Task: estimate the DFT-r2SCAN result for Zr2TiAl (space group Fm-3m).
Answer: mean on site force constant (Zr) 124 N/m, mean on site force constant (Ti) 79 N/m and mean on site force constant (Al) 100 N/m

Task: estimate the DFT-r2SCAN result for Mn2VGa (space group Fm-3m).
Answer: mean on site force constant (Mn) 121 N/m, mean on site force constant (V) 131 N/m and mean on site force constant (Ga) 131 N/m

Task: estimate the DFT-r2SCAN result for tetragonal PtGaTaO₆ (space group P4₂nm).
Answer: mean on site force constant (Pt) 676 N/m, mean on site force constant (Ga) 249 N/m, mean on site force constant (Ta) 426 N/m and mean on site force constant (O) 259 N/m

Task: estimate the DFT-r2SCAN result for Heusler Pd₂ZrIn.
Answer: mean on site force constant (Pd) 58 N/m, mean on site force constant (Zr) 128 N/m and mean on site force constant (In) 118 N/m